Calculated properties

LAK on r²SCAN geometries run on amorphous phase of In-Ga-Zn-O with 2:3:1 cation stoichiometry, O atom (bonded to 2 Ga and 1 Zn; 2.97 Å from the defect) at an O vacancy (charge +2; the missing O was bonded to 2 In, 1 Ga and 1 Zn; nearest metals In at 2.3 Å, In at 2.6 Å, Zn at 2.7 Å, Ga at 2.7 Å and In at 3.4 Å) (remark: such values missed their lab check; a learned potential made the glass) finished: quadrupole coupling C_Q of ¹⁷O = 5.79 MHz
LAK on r²SCAN geometries run on amorphous In-Ga-Zn oxide (In:Ga:Zn = 1:3:2), O atom (bonded to 2 Ga and 1 Zn; 3.99 Å from the defect) at an O vacancy with one H 3.6 Å away (charge -1; as H on metal; the missing O was bonded to 1 Ga and 3 Zn; the metals nearest to the vacant site are Zn at 1.2 Å, Ga at 1.6 Å, Zn at 2.4 Å, Ga at 3.0 Å and Ga at 3.5 Å) (remark: such values missed their lab check; a learned potential made the glass; metals trap two of the electrons, and in HSE06 such forms are almost never as stable as charge +1) finished: quadrupole coupling C_Q of ¹⁷O = 4.00 MHz
r2SCAN meta-GGA run on amorphous In-Zn oxide (In:Zn = 2:1), O atom (bonded to 1 In and 3 Zn; to 2 In and 3 Zn without the defect; 3.71 Å from the defect) at interstitial H (charge -1; as H on metal; nearest metals In at 1.8 Å, Zn at 2.2 Å, Zn at 2.5 Å, In at 2.7 Å and In at 3.0 Å) (remark: such values missed their lab check; a learned potential made the glass; usually not the lowest form at this charge; includes a lasting rearrangement of the glass) finished: quadrupole coupling C_Q of ¹⁷O = 1.67 MHz, field-gradient asymmetry η = 0.53
LAK on r²SCAN geometries run on amorphous indium-gallium oxide (1:2 In:Ga), O atom (bonded to 1 In and 2 Ga; 3.83 Å from the defect) at an O vacancy (charge +2; the missing O was bonded to 2 In and 1 Ga; nearest metals Ga at 2.2 Å, In at 2.5 Å, Ga at 2.5 Å, In at 2.9 Å and In at 3.5 Å) (remark: such values missed their lab check; a learned potential made the glass) finished: quadrupole coupling C_Q of ¹⁷O = 3.11 MHz
HSE06 on r²SCAN geometries run on amorphous indium-gallium oxide (1:1 In:Ga), O atom (bonded to 3 Ga at 1.84 to 2.27 Å), melt-quench model no. 7, without defects (remark: such values missed their lab check; a learned potential made the glass) finished: quadrupole coupling C_Q of ¹⁷O = 4.65 MHz
LAK on r²SCAN geometries run on amorphous phase of In-Ga-Zn-O with 4:2:3 cation stoichiometry, O atom (bonded to 2 In and 2 Zn; 3.21 Å from the defect) at an O vacancy holding one H (charge -1; as H on metal; the missing O was bonded to 1 In, 1 Ga and 1 Zn; nearest metals Ga at 1.8 Å, Zn at 2.5 Å, In at 2.6 Å, Zn at 3.0 Å and In at 3.5 Å) (remark: such values missed their lab check; a learned potential made the glass; it may ionize in a larger cell; metals trap two of the electrons, and in HSE06 such forms are almost never as stable as charge +1) finished: quadrupole coupling C_Q of ¹⁷O = -2.35 MHz
LAK on r²SCAN geometries run on amorphous gallium-zinc oxide (2:1 Ga:Zn), O atom (bonded to 3 Ga; 3.00 Å from the defect) at an O vacancy (charge 0; the missing O was bonded to 2 Ga and 1 Zn; nearest metals Ga at 1.4 Å, Ga at 1.7 Å, Zn at 2.3 Å, Ga at 3.1 Å and Ga at 3.1 Å) (remark: such values missed their lab check; a learned potential made the glass) finished: quadrupole coupling C_Q of ¹⁷O = 5.28 MHz
HSE06 on r²SCAN geometries run on amorphous Ga-Zn oxide (Ga:Zn = 1:2), O atom (neighbours Ga at 1.88 Å (which has 4 O), Ga at 1.88 Å (4 O), Zn at 2.04 Å (3 O); 3.13 Å from the defect) at an O vacancy with one H 2.4 Å away (charge -1; as H on metal; the missing O was bonded to 1 Ga and 3 Zn; the metals nearest to the vacant site are Zn at 1.6 Å, Ga at 1.8 Å, Zn at 2.0 Å, Zn at 2.5 Å and Zn at 3.5 Å) (remark: such values missed their lab check; a learned potential made the glass; metals trap two of the electrons, and in HSE06 such forms are almost never as stable as charge +1) finished: quadrupole coupling C_Q of ¹⁷O = 4.81 MHz, field-gradient asymmetry η = 0.61
r2SCAN meta-GGA run on amorphous phase of In-Ga-Zn-O with 1:1:2 cation stoichiometry, O atom (bonded to 1 In and 2 Ga; 3.39 Å from the defect) at interstitial H (charge +1; as a hydroxyl; nearest metals Ga at 2.5 Å, In at 2.6 Å, In at 2.7 Å, Ga at 2.9 Å and Zn at 3.0 Å) (remark: such values missed their lab check; a learned potential made the glass) finished: quadrupole coupling C_Q of ¹⁷O = 6.50 MHz, field-gradient asymmetry η = 0.50
LAK on r²SCAN geometries run on amorphous gallium-zinc oxide (5:1 Ga:Zn), O atom (bonded to 3 Ga; 2.80 Å from the defect) at an O vacancy with one H 2.9 Å away (charge -1; as H on metal; the missing O was bonded to 3 Ga; the metals nearest to the vacant site are Ga at 1.5 Å, Ga at 1.6 Å, Ga at 2.1 Å, Ga at 3.1 Å and Ga at 3.5 Å) (remark: such values missed their lab check; a learned potential made the glass; metals trap two of the electrons) finished: quadrupole coupling C_Q of ¹⁷O = 5.66 MHz
r2SCAN meta-GGA run on amorphous indium-zinc oxide (1:1 In:Zn), O atom (bonded to 1 In and 3 Zn at 1.92 to 2.22 Å), melt-quench model no. 7, without defects (remark: such values missed their lab check; a learned potential made the glass) finished: quadrupole coupling C_Q of ¹⁷O = -3.48 MHz, field-gradient asymmetry η = 0.35
LAK on r²SCAN geometries run on amorphous gallium-zinc oxide (1:1 Ga:Zn), O atom (bonded to 4 Zn; 3.11 Å from the defect) at an O vacancy with one H 2.8 Å away (charge -1; as H on metal; the missing O was bonded to 2 Ga and 1 Zn; the metals nearest to the vacant site are Ga at 1.5 Å, Zn at 1.9 Å, Ga at 2.1 Å, Zn at 3.3 Å and Ga at 3.4 Å) (remark: such values missed their lab check; a learned potential made the glass; metals trap two of the electrons) finished: quadrupole coupling C_Q of ¹⁷O = -1.94 MHz